Computed values

Li2SrGeS4 (space group I-42m, tetragonal) | r²SCAN | E_form: -1.46 eV per atom
low-pressure magnesium boron nitride, (10-10) in-plane biaxial strain of -0.8% | HSEsol | computed energy gap: 2.36 eV
ZnCd3SSe2Te (space group Cm, monoclinic), +3% [010] uniaxial strain | HSE03 | lowest q = 0 optical phonon frequency ν_opt (minus sign if imaginary): 36.58 cm^-1
LuAuO2 (space group R-3m) | MACE-MPA-0 (machine-learned potential) | volume: 15.8 Å³/atom
Pb2SnSSe2 (space group P-3m1, trigonal), (10-10) in-plane biaxial strain of -1% | r²SCAN | lowest q = 0 optical phonon frequency ν_opt (minus sign if imaginary): -28.03 cm^-1
Hf3ZrGe4Sb4 (space group I4mm) | GGA-PBEsol | volume: 20.3 Å³/atom
Zr2As2O (space group C2/m, monoclinic) | GGA-PBEsol | E_form: -1.59 eV per atom
Ba2CdWO6 (space group I4/m), at 4 GPa | SevenNet-l3i5 (machine-learned potential) | lowest q = 0 optical phonon frequency ν_opt (minus sign if imaginary): 28.33 cm^-1
Co2AgAl (space group P3m1, trigonal), -1% [1-100] uniaxial strain | HSE | volume: 14.3 Å³/atom
Ag3PO4 (silver orthophosphate) (space group R3c, rhombohedral) | RS-DDH | computed smallest valence-to-conduction band gap at the same k-point: 2.827 eV
Lu2OSeF2 (space group R-3m), on the lattice of La2OSeF2 | HSE | computed smallest valence-to-conduction band gap at the same k-point: 2.609 eV
CsGaSbH (space group P3m1, trigonal) | GGA-PBEsol | E_form: -0.34 eV per atom
CaIn2SnO6 (space group R3, rhombohedral), (10-10) in-plane biaxial strain of +0.75% | GGA-PBEsol | volume: 13.1 Å³/atom
V4CrFe (space group P4/mmm, tetragonal) | HSE | electronic DOS in a window of about ±0.2 eV centered on the Fermi energy: 0.427 states/eV per atom
RbK2ScCl6 (space group R-3), +1% uniaxial strain along [11-20] | GGA-PBEsol | static dielectric constant: 6.1
CaFe2O4-type strontium indate, (010) in-plane biaxial strain of -3% | r²SCAN | average of the two in-plane principal stresses (tension taken as positive): -8.281 GPa